DFT results

hexagonal Ba6PdSb2 (P-62m, no. 189)
functional: r2SCAN+rVV10
magnetization M: 0.03 μ_B/atom

LuCoGa5 (P4/mmm)
functional: DFT-r2SCAN
Lu 5d projected DOS at the Fermi level (states/eV per Lu atom): 0.28
Lu 4f projected DOS at the Fermi level (states/eV per Lu atom): 0.004
Co 3d projected DOS at the Fermi level (states/eV per Co atom): 0.51
Ga 4s projected DOS at the Fermi level (states/eV per Ga atom): 0.029
Ga 4p projected DOS at the Fermi level (states/eV per Ga atom): 0.16

trigonal Fe2Ni7 (P-31m, no. 162)
functional: DFT-r2SCAN
reflectance at a wavelength of 450 nm: 64 %
reflectance at a wavelength of 550 nm: 66 %
reflectance at a wavelength of 633 nm: 67 %
reflectance at a wavelength of 650 nm: 68 %

trigonal CdTaSbO6 (P-31c, no. 163)
functional: DFT-r2SCAN
density of states effective mass for electrons: 0.50 m₀
effective density of states in the conduction band at 300 K: 8.8e+18 cm^-3
splitting between the lowest and second-lowest conduction bands: 0.14 eV
hole effective mass m_h*: 2.7 m₀
density-of-states mass m_d* for holes: 5.8 m₀
effective valence band density of states (300 K): 3.5e+20 cm^-3

triclinic Li2HP3O9 (P1, no. 1)
functional: r2SCAN shifted to the HSE06 gap
index of refraction at 40° to the b-axis for a wavelength of 589 nm: 1.59
index of refraction at 589 nm along a principal axis tilted 4° from a: 1.60
index of refraction at 589 nm for light polarized 44° from the c-axis: 1.62

cubic NaSi17 (Fd-3m, no. 227)
functional: DFT-r2SCAN
theoretical band gap: 0.00 eV

tetragonal GdScV2O8 (I-4m2, no. 119)
functional: DFT-r2SCAN
V–O nearest-neighbor distance: 1.70 Å
Sc–O nearest-neighbor distance: 2.22 Å
Gd–O nearest-neighbor distance: 2.28 Å

monoclinic C11H21N3 (Cc, no. 9)
functional: r2SCAN+rVV10
VB1–VB2 splitting: 0.00 eV

Hf2ZrTaN (P4/mmm)
functional: DFT-r2SCAN
number of electrons in occupied 2p states per N atom: 4.1
occupied N 2p band centre relative to E_F: -4.93 eV

tetragonal MgTa2Ru5B2 (P4/mbm, no. 127)
functional: DFT-r2SCAN
mean atomic volume: 12.9 Å3/atom

rhombohedral Y4P2Te (R-3m, no. 166)
functional: r2SCAN+rVV10
Y–P nearest-neighbor distance: 2.77 Å
Y–Te nearest-neighbor distance: 3.10 Å

orthorhombic Mg2Au3 (Fdd2, no. 43)
functional: DFT-r2SCAN
average Bader charge of Mg: 1.62 e
average Bader charge of Au: -1.08 e

orthorhombic Ba7In2SbN2 (Cmmm, no. 65)
functional: r2SCAN+rVV10
relative change in magnetic moment per unit volumetric strain, (dM/M)/(dV/V): 0.29
bulk modulus of elasticity: 33.7 GPa

orthorhombic BaP (Pbca, no. 61)
functional: r2SCAN+rVV10 shifted to the HSE06 gap
n(0): 2.90
ε_∞: 8.39
refractive index at 589 nm: 3.66
long-wavelength birefringence: 0.291
birefringence at 589 nm: 0.250
direct absorption onset at α = 1 μm⁻¹: 1.40 eV

Ba2LaMnSe5 (Cmc21)
functional: r2SCAN+rVV10
VB1–VB2 splitting in the spin channel of the VBM: 0.00 eV

trigonal CsKHg2Sb2 (P-3m1, no. 164)
functional: r2SCAN+rVV10
mean Bader basin volume V_Bader of Cs: 41.0 Å^3
mean Bader basin volume V_Bader of K: 22.1 Å^3
mean Bader basin volume V_Bader of Hg: 34.4 Å^3
mean Bader basin volume V_Bader of Sb: 42.7 Å^3

AgRhTeO6 (P-31c)
functional: DFT-r2SCAN
principal EFG component V_zz at the O site: -11.4 ×10²¹ V/m²
η_Q(O): 0.33
absolute value of eQV_zz/h at the oxygen nucleus: 7.07 MHz
highest-frequency O NQR line: 2.08 MHz

rhombohedral K7SrLu2B15O30 (R32, no. 155)
functional: DFT-r2SCAN
conduction-band effective mass: 0.63 m₀

monoclinic Sr2NbMoO6 (C2/m, no. 12)
functional: r2SCAN+U
shear modulus: 68.3 GPa
elastic modulus (E): 181 GPa
Poisson coefficient: 0.32
calculated density: 5.82 g/cm³
bulk modulus of elasticity: 169 GPa
universal anisotropy: 0.73

tetragonal HfNb3Mo2 (P4/mmm, no. 123)
functional: DFT-r2SCAN
compression modulus: 179 GPa

tetragonal Hf4RhGa (I422, no. 97)
functional: DFT-r2SCAN
number of electrons in occupied 5d states per Hf atom: 3.0
occupied Hf 5d band centre relative to E_F: -1.67 eV
number of electrons in occupied 4d states per Rh atom: 8.3
occupied Rh 4d band centre relative to E_F: -3.24 eV
number of electrons in occupied 4s states per Ga atom: 1.1
occupied Ga 4s band centre relative to E_F: -7.16 eV

Ta15W (Pm-3m)
functional: DFT-r2SCAN
remark: metallic, and in good metals electrons carry most of the heat
Pugh ratio (K/G): 3.06
longitudinal wave velocity: 4.21 km s⁻¹
shear wave velocity: 2.01 km s⁻¹
average acoustic velocity: 2.26 km s⁻¹
Debye temperature: 257 K
amorphous limit of the lattice thermal conductivity: 0.67 W m⁻¹ K⁻¹

ScCo4Ru (F-43m)
functional: DFT-r2SCAN
shear modulus: 69.5 GPa
elastic modulus (E): 185 GPa
Poisson coefficient: 0.33
calculated density: 8.26 g/cm³
bulk modulus of elasticity: 187 GPa
universal anisotropy: 1.1

La8In3Sn (Pmmn)
functional: DFT-r2SCAN
D(E_F) with spin-orbit interaction: 0.74 per eV per atom